Computed values

YSi2 (space group P6/mmm), (11-20) surface, 6.1 Å film by DFT-PBE -> vacuum work function 4.01 eV; vs lab value: YSi2 (phase not stated): work function 3.26 eV
tetragonal TiNbO$_{4}$ (100) surface (space group I$\bar{4}$m2), 7.8-Å-thick slab by HSEsol (remark: doubtful: this k-mesh is coarse for a metal) -> vacuum work function 3.97 eV
FeAl, (110) film, about 8 Å thick by DFT-PBE -> vacuum work function 4.55 eV
NiCu$_{2}$, slab cut parallel to the (010) plane, around 11 Å in thickness by DFT-PBEsol -> vacuum work function 4.89 eV
2H-lanthanum dibromide, two-dimensional structure, 4 ML by PBE+D3(BJ) -> vacuum work function 4.05 eV
orthorhombic ordered Ta$_{0.5}$Nb$_{0.5}$As$_{0.5}$P$_{0.5}$ (010) surface (space group Imm2), 3.4-Å-thick slab by DFT-PBE (remark: doubtful) -> vacuum work function 4.91 eV
Ti4Al2CN (space group P-3m1), (10-10) surface, 13.1 Å film by DFT-PBE -> vacuum work function 3.77 eV
rhombohedral InPb (11$\bar{2}$0) surface (space group R$\bar{3}$m), 7.0-Å-thick slab by DFT-PBE -> vacuum work function 3.78 eV
orthorhombic FePtNi$_{2}$ (110) surface (space group Pmmm), 6.3-Å-thick slab by DFT-r2SCAN -> vacuum work function 5.09 eV
NbS2 (space group P-3m1), sheet, 2 layers by PBE+D2 -> vacuum work function 5.39 eV
orthorhombic Co$_{3}$NiB$_{2}$ (110) surface (space group Fmm2), 5.4-Å-thick slab by DFT-PBE -> vacuum work function 4.66 eV
orthorhombic Pd$_{2}$Ni$_{3}$ (001) surface (space group Immm), 6.8-Å-thick slab by DFT-PBE -> vacuum work function 4.58 eV
NaTl-type LiZn (111) surface, 7.0-Å-thick slab by DFT-PBE -> vacuum work function 2.85 eV
HfMoAs4 (space group Cm), (010) surface, 6.7 Å film by optB88-vdW -> vacuum work function 4.67 eV
HfSeTe (space group P3m1), sheet, 5 layers by PBE+D3(BJ) (remark: doubtful) -> vacuum work function 4.85 eV
rhombohedral ScTaC$_{2}$ (11$\bar{2}$0) surface (space group R$\bar{3}$m), 7.9-Å-thick slab by r2SCAN+SOC -> vacuum work function 3.89 eV